Relaxed structures from a DFT study of these cases:
- a regular Si-Si bond with added OH near the interface of nitrided SiO2 on Si(001)
- a regular Si-Si bond near the interface of nitrided SiO2 on Si(001)

They can include metastable forms and reference structures, such as a clean host or a free molecule. Learned potentials proposed many of the starting structures, and made any amorphous part.

A periodic cell (H6N9O80Si169, charge -1), relaxed in r2SCAN:
264
Lattice="12.1738 0 0 0 12.1738 0 0.1774 0.0424 29.7856" pbc="T T T"
O 0.743 5.772 0.126
O 4.861 9.852 0.167
O 7.211 2.603 0.299
Si 10.697 11.725 0.336
Si 1.613 0.293 0.368
Si 4.03 5.389 0.547
Si 8.762 3.054 0.558
O 1.288 3.412 0.631
Si 10.768 7.889 0.592
Si 6.36 10.366 0.611
Si 5.78 1.92 0.66
Si 8.487 7.005 0.727
Si 3.415 9.284 0.724
Si 0.073 6.346 1.554
Si 9.79 1.265 1.732
Si 1.411 2.215 1.744
Si 10.942 9.882 1.81
Si 4.853 3.671 1.897
Si 8.611 4.973 1.882
Si 3.756 7.296 1.873
Si 7.348 8.65 1.906
Si 6.104 0.043 1.995
Si 2.417 10.942 1.965
Si 11.642 1.851 3.096
Si 10.559 5.45 3.087
Si 1.835 6.765 3.12
Si 8.024 0.625 3.215
Si 3.077 2.981 3.245
Si 6.736 4.333 3.193
Si 5.554 7.926 3.242
Si 9.163 9.295 3.247
Si 0.592 10.313 3.246
Si 4.24 11.651 3.294
Si 9.857 7.338 4.444
Si 0.032 0.039 4.528
Si 7.377 2.485 4.529
Si 11.055 3.658 4.519
Si 2.428 4.894 4.482
Si 6.147 6.115 4.598
Si 1.249 8.518 4.584
Si 4.895 9.771 4.566
Si 3.699 1.256 4.681
Si 8.574 11.04 4.661
Si 1.834 0.638 5.948
Si 5.571 1.87 5.941
Si 9.206 3.089 5.885
Si 0.661 4.289 5.91
Si 4.267 5.502 5.878
Si 8.026 6.734 5.866
Si 11.6 7.933 5.919
Si 3.081 9.15 5.925
Si 6.717 10.393 5.94
Si 10.426 11.628 5.96
Si 6.133 0.038 7.308
Si 9.801 1.282 7.288
Si 1.259 2.482 7.293
Si 4.91 3.698 7.266
Si 8.601 4.917 7.255
Si 0.045 6.113 7.273
Si 3.688 7.319 7.271
Si 7.377 8.548 7.25
Si 11.019 9.77 7.287
Si 2.47 10.978 7.282
Si 7.978 0.639 8.638
Si 3.092 3.085 8.645
Si 6.746 4.317 8.603
Si 10.406 5.527 8.641
Si 1.867 6.722 8.644
Si 5.537 7.933 8.604
Si 9.182 9.169 8.637
Si 4.29 11.604 8.645
Si 11.614 1.888 8.658
Si 0.669 10.366 8.655
Si 12.232 0.038 9.987
Si 3.671 1.254 10.005
Si 7.357 2.48 9.957
Si 11.026 3.724 10.007
Si 2.497 4.914 10.022
Si 6.136 6.126 9.988
Si 9.786 7.347 10.009
Si 1.267 8.541 10.018
Si 4.913 9.758 9.975
Si 8.582 10.989 10.007
Si 5.527 1.867 11.306
Si 9.178 3.112 11.311
Si 6.736 10.362 11.338
Si 10.425 11.599 11.349
Si 1.854 0.636 11.388
Si 0.676 4.307 11.388
Si 4.324 5.553 11.388
Si 7.951 6.717 11.355
Si 11.605 7.965 11.379
Si 3.106 9.136 11.368
Si 9.848 1.307 12.63
Si 6.106 0.036 12.655
Si 4.965 3.694 12.678
Si 8.574 4.894 12.716
Si 12.235 6.146 12.73
Si 7.325 8.528 12.71
Si 2.44 10.941 12.715
Si 1.266 2.472 12.76
Si 3.716 7.365 12.811
Si 10.998 9.795 12.753
Si 7.987 0.723 13.883
Si 3.171 3.083 14.032
Si 9.121 9.181 14.045
Si 4.274 11.568 14.025
Si 11.579 1.916 14.121
Si 6.751 4.291 14.099
Si 10.391 5.559 14.053
Si 1.842 6.768 14.144
Si 5.566 7.979 14.194
Si 0.653 10.342 14.153
Si 8.438 11.094 15.236
Si 12.168 0.028 15.43
Si 3.74 1.233 15.368
Si 7.38 2.419 15.375
Si 2.517 4.876 15.386
Si 9.852 7.383 15.403
Si 11.052 3.833 15.491
Si 6.173 6.066 15.524
Si 4.933 9.885 15.543
Si 1.127 8.501 15.626
H 10.848 9.745 16.304
Si 10.356 11.132 16.517
Si 5.735 1.29 16.625
Si 1.812 0.878 16.67
Si 9.279 2.892 16.687
Si 0.886 3.907 16.742
Si 7.982 6.992 16.713
Si 6.584 11.224 16.687
Si 4.168 5.823 16.763
Si 11.677 7.213 16.82
Si 3.161 8.88 16.787
O 7.278 8.499 17.015
O 9.999 1.446 17.087
O 3.733 7.37 17.051
O 1.284 2.35 17.178
H 10.772 1.514 17.66
H 5.556 1.84 17.996
O 2.26 12.131 17.961
O 8.812 3.516 18.155
O 0.912 4.666 18.168
N 9.978 11.101 18.231
O 4.178 5.172 18.271
N 7.194 10.821 18.334
N 3.026 9.497 18.434
O 0.413 10.37 18.39
Si 7.069 9.107 18.519
Si 1.939 10.773 18.792
Si 8.432 6.664 19.013
O 5.59 8.752 19.034
Si 8.528 11.669 19.021
O 8.287 1.127 19.193
Si 11.229 7.393 19.199
Si 11.213 10.45 19.247
O 8.133 8.258 19.426
Si 8.345 2.73 19.51
O 7.17 5.793 19.531
Si 4.088 8.76 19.598
Si 0.889 5.17 19.682
N 9.954 6.166 19.691
Si 3.813 5.614 19.798
O 0.448 6.733 19.793
O 6.866 3.236 19.991
O 3.728 7.223 19.97
N 11.003 8.926 20.091
O 2.384 5.005 20.278
O 11.893 4.32 20.422
O 1.961 11.054 20.388
O 11.331 11.65 20.365
Si 6.559 4.729 20.569
O 8.745 11.2 20.573
Si 10.354 4.792 20.731
O 4.974 4.963 20.723
N 9.395 3.277 20.796
O 4.051 9.653 20.964
Si 10.08 11.646 21.4
Si 2.901 10.59 21.615
Si 10.729 8.954 21.802
O 7.364 5.014 21.955
O 9.863 0.87 22.099
Si 9.324 2.369 22.301
O 10.428 5.334 22.287
O 9.413 8.141 22.273
O 3.447 11.952 22.299
O 10.452 10.453 22.403
O 12.011 8.435 22.656
O 2.135 9.714 22.728
O 7.855 2.207 23.023
O 5.83 0.501 23.079
O 10.378 2.987 23.349
Si 7.049 5.641 23.404
Si 4.289 0.32 23.549
Si 10.97 4.473 23.547
O 5.452 5.509 23.482
O 0.409 4.441 23.608
O 7.411 7.209 23.593
Si 0.946 9.11 23.619
Si 8.735 8.143 23.749
Si 6.98 1.217 23.976
O 2.893 5.237 23.999
O 3.842 1.775 24.148
O 8.393 9.633 24.319
O 7.9 0.056 24.576
O 7.787 4.765 24.552
Si 4.365 5.426 24.639
O 1.465 7.94 24.611
O 0.378 10.29 24.56
Si 1.564 4.643 24.706
H 9.647 7.506 24.693
O 4.137 11.4 24.739
O 10.376 5.005 24.951
O 10.286 11.452 25.077
O 6.178 1.957 25.222
Si 8.733 10.987 25.153
Si 4.621 2.457 25.428
O 1.867 3.296 25.543
O 4.647 4.079 25.498
O 4.508 6.786 25.506
Si 8.966 4.623 25.657
Si 11.662 10.924 25.731
O 1.101 5.661 25.851
O 5.35 9.391 25.882
Si 0.908 7.234 25.956
Si 4.347 10.653 26.138
O 11.509 7.451 26.216
O 9.027 3.123 26.263
Si 5.258 7.864 26.457
O 0.351 12.06 26.486
O 2.97 10.002 26.714
O 8.372 10.757 26.712
O 6.738 7.362 26.791
N 3.763 2.04 26.889
O 8.702 5.637 26.869
O 11.255 9.887 26.897
Si 2.282 2.934 27.068
O 1.698 7.77 27.247
O 9.217 8.187 27.245
O 4.847 11.745 27.246
Si 10.813 8.406 27.312
O 10.789 1.483 27.478
Si 8.142 7.008 27.484
Si 9.384 2.257 27.592
O 1.145 2.028 27.733
Si 2.865 8.74 27.736
Si 12.239 0.846 27.762
H 7.259 1.334 27.798
O 4.297 7.963 27.763
N 8.225 1.039 27.866
Si 4.204 0.847 28.041
O 2.337 4.248 28.043
Si 8.442 11.54 28.126
O 9.537 3.31 28.834
O 11.345 8.098 28.793
O 9.862 11.322 28.901
O 2.942 0.415 28.966
O 5.343 1.484 29
O 7.293 10.84 29.023
O 7.923 6.809 29.059
H 5.113 5.631 29.17
O 2.557 9.194 29.241
N 0.21 0.109 29.343
Si 2.09 4.704 29.599

A periodic cell (H6N9O80Si169, net moment 1 μB), relaxed in r2SCAN:
264
Lattice="12.1738 0 0 0 12.1738 0 0.1774 0.0424 29.7856" pbc="T T T"
O 0.749 5.773 0.129
O 4.863 9.852 0.168
O 7.215 2.599 0.303
Si 10.697 11.727 0.337
Si 1.614 0.292 0.37
Si 4.037 5.39 0.548
Si 8.764 3.055 0.556
O 1.296 3.414 0.635
Si 10.772 7.885 0.597
Si 6.361 10.37 0.61
Si 5.782 1.918 0.662
Si 8.491 7.002 0.728
Si 3.418 9.282 0.724
Si 0.078 6.344 1.556
Si 9.793 1.266 1.732
Si 1.415 2.215 1.744
Si 10.944 9.881 1.809
Si 4.856 3.67 1.897
Si 8.614 4.97 1.885
Si 3.76 7.295 1.874
Si 7.351 8.65 1.902
Si 6.105 0.042 2
Si 2.419 10.94 1.965
Si 11.645 1.849 3.095
Si 10.563 5.445 3.087
Si 1.841 6.761 3.12
Si 8.028 0.623 3.213
Si 3.082 2.978 3.245
Si 6.739 4.329 3.193
Si 5.56 7.924 3.241
Si 9.166 9.291 3.245
Si 0.595 10.309 3.244
Si 4.241 11.647 3.295
Si 9.86 7.333 4.441
Si 0.036 0.035 4.525
Si 7.38 2.481 4.528
Si 11.059 3.654 4.519
Si 2.432 4.89 4.481
Si 6.151 6.111 4.596
Si 1.252 8.513 4.582
Si 4.899 9.767 4.565
Si 3.702 1.252 4.68
Si 8.578 11.036 4.657
Si 1.838 0.632 5.945
Si 5.575 1.864 5.94
Si 9.21 3.084 5.883
Si 0.666 4.283 5.908
Si 4.272 5.495 5.875
Si 8.031 6.728 5.862
Si 11.603 7.926 5.916
Si 3.086 9.143 5.922
Si 6.722 10.388 5.936
Si 10.43 11.622 5.955
Si 7.38 8.542 7.245
Si 6.139 0.032 7.304
Si 9.805 1.275 7.283
Si 1.264 2.476 7.29
Si 4.914 3.692 7.263
Si 8.603 4.911 7.253
Si 0.048 6.107 7.269
Si 3.693 7.311 7.268
Si 11.022 9.763 7.281
Si 2.474 10.972 7.276
Si 7.984 0.634 8.633
Si 3.098 3.075 8.642
Si 6.75 4.309 8.602
Si 10.41 5.519 8.636
Si 1.871 6.713 8.639
Si 5.542 7.924 8.601
Si 9.184 9.162 8.63
Si 0.673 10.357 8.646
Si 4.295 11.594 8.638
Si 11.619 1.879 8.653
Si 0.062 0.027 9.978
Si 3.681 1.243 9.999
Si 7.365 2.473 9.954
Si 11.029 3.714 10.001
Si 2.502 4.905 10.017
Si 6.139 6.117 9.986
Si 9.789 7.339 10.001
Si 1.271 8.533 10.01
Si 4.916 9.749 9.97
Si 8.583 10.981 9.999
Si 5.537 1.854 11.301
Si 9.187 3.104 11.311
Si 6.736 10.36 11.331
Si 10.428 11.587 11.338
Si 1.861 0.624 11.374
Si 0.681 4.292 11.379
Si 4.325 5.544 11.385
Si 7.957 6.708 11.351
Si 11.608 7.957 11.367
Si 3.107 9.127 11.361
Si 9.848 1.288 12.623
Si 6.111 0.026 12.659
Si 1.277 2.455 12.746
Si 4.974 3.682 12.665
Si 8.578 4.886 12.719
Si 12.24 6.136 12.713
Si 7.32 8.522 12.695
Si 11.001 9.783 12.744
Si 2.454 10.936 12.707
Si 3.718 7.361 12.808
Si 7.997 0.699 13.889
Si 3.183 3.059 14.015
Si 10.415 5.52 14.047
Si 9.12 9.167 14.027
Si 4.276 11.565 14.032
Si 11.595 1.87 14.099
Si 6.755 4.274 14.091
Si 1.843 6.743 14.132
Si 0.656 10.347 14.136
Si 5.567 7.979 14.185
Si 8.449 11.066 15.249
Si 3.739 1.228 15.38
Si 7.374 2.401 15.369
Si 2.539 4.851 15.363
Si 9.79 7.336 15.371
Si 11.046 3.76 15.46
Si 6.165 6.057 15.5
Si 4.947 9.882 15.543
Si 12.183 12.185 15.459
Si 1.187 8.522 15.591
H 10.866 9.708 16.409
Si 10.354 11.146 16.549
Si 5.737 1.283 16.632
Si 1.82 0.89 16.703
Si 9.267 2.858 16.682
Si 0.889 3.893 16.7
Si 4.176 5.82 16.742
Si 7.942 6.98 16.721
Si 6.59 11.22 16.695
Si 3.189 8.886 16.802
Si 11.509 7.729 16.863
O 3.722 7.36 17.042
O 7.264 8.497 17.018
O 9.981 1.402 17.075
O 1.3 2.374 17.221
H 10.64 1.443 17.778
H 5.567 1.834 18.004
O 0.808 4.833 18.019
O 2.259 12.137 17.989
O 8.828 3.497 18.15
O 4.216 5.164 18.244
N 7.193 10.818 18.343
N 9.979 11.114 18.259
N 3.026 9.495 18.442
O 0.411 10.376 18.421
Si 7.059 9.106 18.524
Si 1.944 10.774 18.816
Si 8.411 6.665 19.016
O 5.583 8.741 19.038
Si 8.518 11.668 19.045
O 8.287 1.127 19.201
Si 11.201 7.43 19.259
Si 11.213 10.474 19.283
O 8.133 8.26 19.422
Si 8.339 2.732 19.513
O 7.16 5.79 19.538
Si 0.864 5.197 19.584
Si 4.083 8.749 19.612
N 9.951 6.186 19.673
Si 3.811 5.601 19.762
O 0.438 6.762 19.757
O 6.86 3.238 19.982
O 3.714 7.206 19.953
N 10.986 8.947 20.125
O 2.358 4.98 20.152
O 11.883 4.317 20.308
O 1.966 11.041 20.409
O 11.326 11.669 20.397
Si 6.543 4.723 20.576
O 8.741 11.199 20.593
Si 10.363 4.785 20.703
O 4.953 4.948 20.709
N 9.389 3.289 20.79
O 4.05 9.634 20.976
Si 10.068 11.661 21.428
Si 2.911 10.583 21.639
Si 10.721 8.97 21.846
O 7.35 5.015 21.956
O 9.845 0.89 22.103
O 10.483 5.337 22.244
Si 9.307 2.389 22.308
O 9.412 8.145 22.3
O 3.462 11.947 22.303
O 10.442 10.471 22.431
O 12.017 8.451 22.668
O 2.147 9.707 22.749
O 7.838 2.228 23.02
O 5.836 0.498 23.09
O 10.367 3.009 23.342
Si 7.034 5.646 23.409
Si 10.983 4.486 23.534
O 5.439 5.503 23.478
Si 4.295 0.318 23.561
O 0.418 4.43 23.603
O 7.389 7.218 23.582
Si 0.956 9.111 23.643
Si 8.71 8.151 23.77
Si 6.981 1.226 23.984
O 2.887 5.244 24.012
O 3.846 1.774 24.153
O 8.377 9.648 24.321
O 7.923 0.079 24.571
O 7.786 4.779 24.552
Si 4.361 5.427 24.647
O 1.466 7.931 24.621
O 0.386 10.291 24.576
Si 1.561 4.639 24.715
H 9.607 7.51 24.724
O 4.135 11.395 24.743
O 10.373 5.039 24.919
O 10.291 11.445 25.085
O 6.18 1.962 25.23
Si 8.733 10.998 25.16
Si 4.621 2.458 25.437
O 1.869 3.293 25.549
O 4.647 4.08 25.503
O 4.516 6.787 25.508
Si 8.976 4.642 25.649
Si 11.668 10.928 25.747
O 1.074 5.652 25.853
O 5.353 9.39 25.887
Si 0.902 7.228 25.967
Si 4.345 10.648 26.144
O 11.505 7.464 26.218
O 9.051 3.142 26.254
Si 5.264 7.865 26.464
O 0.356 12.071 26.49
O 2.968 9.992 26.715
O 8.365 10.769 26.714
O 6.745 7.366 26.792
N 3.765 2.04 26.896
O 8.721 5.656 26.861
O 11.265 9.896 26.917
Si 2.286 2.936 27.076
O 4.844 11.742 27.249
O 1.702 7.754 27.254
O 9.218 8.205 27.262
Si 10.816 8.415 27.324
O 10.793 1.493 27.481
Si 8.15 7.016 27.489
Si 9.391 2.271 27.586
O 1.149 2.034 27.747
Si 2.866 8.73 27.74
Si 12.241 0.854 27.768
H 7.262 1.351 27.788
O 4.302 7.959 27.769
N 8.228 1.054 27.854
Si 4.205 0.844 28.046
O 2.343 4.254 28.043
Si 8.439 11.556 28.127
O 9.534 3.321 28.832
O 11.353 8.093 28.8
O 9.859 11.334 28.902
O 2.943 0.412 28.97
O 5.345 1.48 29.004
O 7.29 10.859 29.026
O 7.929 6.801 29.061
H 5.123 5.632 29.173
O 2.558 9.188 29.244
N 0.21 0.112 29.347
Si 2.096 4.707 29.6

A periodic cell (H6N9O80Si169, charge +1), relaxed in r2SCAN:
264
Lattice="12.1738 0 0 0 12.1738 0 0.1774 0.0424 29.7856" pbc="T T T"
O 0.748 5.767 0.138
O 4.867 9.844 0.175
O 7.213 2.588 0.307
Si 10.696 11.725 0.335
Si 1.611 0.289 0.369
Si 8.761 3.049 0.551
O 1.296 3.408 0.636
Si 4.035 5.386 0.551
Si 10.771 7.874 0.598
Si 6.362 10.367 0.617
Si 5.779 1.911 0.666
Si 8.488 6.997 0.727
Si 3.421 9.277 0.727
Si 0.076 6.337 1.563
Si 9.789 1.263 1.732
Si 1.412 2.211 1.746
Si 10.942 9.875 1.806
Si 4.853 3.666 1.899
Si 8.61 4.965 1.882
Si 3.757 7.289 1.879
Si 7.349 8.644 1.906
Si 6.1 0.038 2.006
Si 2.416 10.935 1.965
Si 11.64 1.846 3.097
Si 10.557 5.439 3.09
Si 1.839 6.757 3.126
Si 8.024 0.621 3.215
Si 3.078 2.975 3.248
Si 6.736 4.325 3.193
Si 5.557 7.92 3.244
Si 9.165 9.286 3.245
Si 0.591 10.304 3.244
Si 4.234 11.643 3.299
Si 9.853 7.327 4.443
Si 0.03 0.03 4.524
Si 7.375 2.478 4.529
Si 11.053 3.65 4.522
Si 2.428 4.886 4.486
Si 6.145 6.106 4.599
Si 1.247 8.509 4.586
Si 4.892 9.762 4.569
Si 3.695 1.25 4.683
Si 8.572 11.032 4.656
Si 1.83 0.63 5.946
Si 5.568 1.864 5.942
Si 9.202 3.083 5.885
Si 0.659 4.28 5.912
Si 4.266 5.492 5.88
Si 8.023 6.724 5.865
Si 11.595 7.92 5.917
Si 3.08 9.138 5.927
Si 6.715 10.386 5.937
Si 10.422 11.619 5.954
Si 7.367 8.538 7.245
Si 6.131 0.032 7.304
Si 9.798 1.274 7.281
Si 1.258 2.473 7.295
Si 4.91 3.691 7.27
Si 8.594 4.909 7.259
Si 12.211 6.102 7.274
Si 3.683 7.304 7.276
Si 11.01 9.759 7.277
Si 2.466 10.969 7.276
Si 7.976 0.639 8.63
Si 3.094 3.072 8.649
Si 6.743 4.311 8.613
Si 10.4 5.515 8.644
Si 1.859 6.705 8.646
Si 5.532 7.923 8.608
Si 9.172 9.157 8.626
Si 0.66 10.354 8.639
Si 4.287 11.595 8.638
Si 11.609 1.877 8.652
Si 12.23 0.023 9.97
Si 3.684 1.241 10.006
Si 7.359 2.473 9.964
Si 11.017 3.706 10.009
Si 2.489 4.897 10.026
Si 6.13 6.12 10
Si 9.771 7.338 10.004
Si 1.254 8.533 10.006
Si 4.899 9.75 9.971
Si 8.567 10.979 9.985
Si 5.536 1.859 11.318
Si 9.177 3.106 11.328
Si 6.722 10.37 11.321
Si 10.414 11.58 11.317
Si 1.854 0.624 11.366
Si 0.665 4.275 11.39
Si 4.309 5.549 11.392
Si 7.949 6.711 11.37
Si 11.593 7.952 11.365
Si 3.08 9.135 11.36
Si 9.829 1.262 12.615
Si 6.103 0.018 12.673
Si 4.966 3.692 12.673
Si 8.559 4.885 12.746
Si 12.223 6.129 12.709
Si 7.296 8.544 12.693
Si 10.985 9.787 12.732
Si 2.446 10.952 12.713
Si 1.271 2.432 12.758
Si 3.693 7.376 12.802
Si 8.001 0.668 13.905
Si 3.174 3.057 14.016
Si 9.12 9.156 14.019
Si 4.263 11.574 14.049
Si 11.576 1.801 14.092
Si 6.73 4.287 14.119
Si 10.427 5.479 14.061
Si 1.823 6.729 14.123
Si 0.633 10.352 14.128
Si 5.53 8.023 14.169
Si 8.422 11.035 15.301
Si 3.732 1.237 15.392
Si 7.365 2.367 15.369
Si 11.06 3.664 15.443
Si 2.531 4.847 15.358
Si 9.762 7.32 15.355
Si 6.161 6.149 15.475
Si 12.195 12.166 15.528
Si 1.206 8.543 15.559
Si 4.933 9.902 15.567
Si 9.097 3.314 16.648
H 10.881 9.603 16.623
Si 10.307 11.213 16.63
Si 5.72 1.297 16.659
Si 0.884 3.883 16.696
Si 4.18 5.844 16.697
Si 1.845 0.904 16.758
Si 7.938 7.037 16.75
Si 11.407 8.075 16.829
Si 3.178 8.897 16.818
Si 6.566 11.238 16.752
O 8.334 4.779 16.944
O 3.665 7.356 17.04
O 7.305 8.593 17.021
O 1.339 2.395 17.257
H 7.547 4.636 17.489
H 5.558 1.867 18.023
O 0.709 4.893 17.957
O 2.296 12.142 18.029
O 9.381 2.881 18.199
O 4.272 5.162 18.183
N 9.968 11.17 18.313
O 0.402 10.438 18.44
N 7.161 10.838 18.404
Si 7.037 9.132 18.54
N 2.998 9.475 18.464
Si 1.954 10.78 18.849
Si 8.428 6.784 19.039
O 5.556 8.726 18.994
Si 8.483 11.616 19.16
Si 11.204 7.487 19.285
Si 11.234 10.543 19.345
O 8.218 1.029 19.41
Si 0.866 5.234 19.529
O 7.162 5.894 19.516
O 8.122 8.356 19.484
Si 8.527 2.613 19.554
Si 4.076 8.72 19.619
O 7.068 3.347 19.724
Si 3.854 5.564 19.707
N 9.962 6.235 19.693
O 0.466 6.814 19.673
O 2.373 4.971 20.04
O 3.757 7.164 19.953
N 11.01 8.995 20.147
O 11.907 4.385 20.311
O 1.965 11.021 20.442
Si 6.614 4.727 20.486
O 11.331 11.722 20.457
O 5.005 4.854 20.609
Si 10.387 4.806 20.74
O 8.787 11.092 20.671
N 9.455 3.275 20.858
O 4.054 9.608 20.977
Si 10.084 11.651 21.506
Si 2.938 10.573 21.662
O 7.371 4.97 21.898
Si 10.767 8.98 21.886
O 9.814 0.873 22.168
O 10.494 5.342 22.28
O 9.458 8.15 22.312
O 3.504 11.945 22.29
Si 9.331 2.391 22.38
O 10.519 10.472 22.493
O 12.078 8.438 22.656
O 2.19 9.711 22.788
O 5.86 0.507 23.097
O 7.853 2.248 23.068
O 10.406 3.005 23.397
O 5.461 5.459 23.438
Si 7.055 5.619 23.355
O 7.397 7.199 23.496
Si 4.317 0.325 23.564
O 0.443 4.446 23.607
Si 11.01 4.491 23.571
Si 0.993 9.101 23.666
Si 8.705 8.133 23.761
Si 6.995 1.222 24.014
O 2.914 5.238 24.004
O 3.866 1.781 24.151
O 8.376 9.63 24.316
O 7.829 4.782 24.505
O 7.937 0.064 24.579
Si 4.395 5.416 24.626
O 1.5 7.914 24.632
O 0.394 10.267 24.595
Si 1.592 4.639 24.719
H 9.568 7.471 24.732
O 4.14 11.403 24.741
O 10.397 5.043 24.953
O 10.294 11.412 25.099
Si 8.734 10.975 25.171
O 6.188 1.944 25.26
Si 4.631 2.456 25.447
O 1.891 3.289 25.546
O 4.675 4.079 25.499
O 4.564 6.787 25.465
Si 8.981 4.639 25.646
Si 11.675 10.91 25.764
O 1.103 5.645 25.862
O 5.357 9.397 25.872
Si 0.92 7.218 25.976
Si 4.348 10.65 26.141
O 9.044 3.135 26.243
O 11.52 7.461 26.206
Si 5.277 7.868 26.443
O 0.357 12.065 26.493
O 2.972 9.987 26.707
O 8.357 10.747 26.722
O 6.761 7.386 26.78
N 3.77 2.04 26.901
O 8.695 5.642 26.856
O 11.283 9.884 26.942
Si 2.29 2.933 27.078
O 1.705 7.751 27.267
O 9.236 8.188 27.254
Si 10.832 8.397 27.327
O 4.843 11.739 27.251
O 10.792 1.492 27.475
Si 8.153 7.014 27.485
Si 9.386 2.264 27.578
O 1.148 2.032 27.74
O 4.307 7.946 27.742
Si 2.877 8.726 27.735
Si 12.239 0.854 27.766
N 8.225 1.045 27.842
H 7.259 1.34 27.769
Si 4.204 0.84 28.049
O 2.344 4.25 28.047
Si 8.437 11.549 28.128
O 9.526 3.314 28.825
O 11.361 8.06 28.802
O 9.858 11.333 28.901
O 2.94 0.41 28.97
O 5.343 1.471 29.011
O 7.291 10.859 29.036
O 7.93 6.803 29.057
H 5.124 5.632 29.179
O 2.574 9.185 29.24
N 0.207 0.113 29.347
Si 2.095 4.702 29.603
